[r²SCAN] Al2MgO4 spinel(110) surface [Fd-3m], half a plane of Al termination above O: outward shift δz of outer Al atoms with respect to mid-slab = -0.35 Å
[r2SCAN+rVV10] Ge4SeS3 [P-1], (001) surface, ending in 2 Ge over 2 S: outward shift δz of outer Ge atoms with respect to mid-slab = -0.03 Å